| Compound | Symmetry | Method | r2SCAN phonon thermal conductivity in the a direction at room temperature from Boltzmann transport theory [W/(m K)] | b-axis κ<sub>l</sub> at room temperature obtained by solving the BTE with the r²SCAN functional [W/(m K)] | κ<sub>ph</sub> ∥ c (300 K, BTE, r2SCAN) [W/(m K)] | Λ<sub>50</sub> at room temperature (phonon BTE, r2SCAN) [nm] | κ<sub>L</sub> (avg., isotopically pure, 300 K, r2SCAN-BTE) [W/(m K)] | Proportion of heat-carrying phonon scattering due to four-phonon interactions in an r2SCAN BTE calculation at room temperature [%] |
|---|---|---|---|---|---|---|---|---|
| TbZnSbO | P4/nmm | r2SCAN | 3.26 | 3.26 | 1.53 | 6.5 | 2.69 | 14.1 |